HgAuTe2 (space group R-3m), type: chalcopyrite | the relaxation of a second structure type (r2SCAN) | DFT band gap in the chalcopyrite structure: 0.00 eV